Compound & Space group & Method & Result \\
\hline
SrPb2Sn3Te6 & C2/m & r²SCAN+rVV10 & average net Bader charge per Sr atom 1.45 e; average net Bader charge per Pb atom 0.73 e; average net Bader charge per Sn atom 0.75 e; average net Bader charge per Te atom -0.86 e \\
SrBiCuSe3 & P21/m & r²SCAN+rVV10 & average net Bader charge per Sr atom 1.51 e; average net Bader charge per Bi atom 1.22 e; average net Bader charge per Cu atom 0.30 e; average net Bader charge per Se atom -1.01 e \\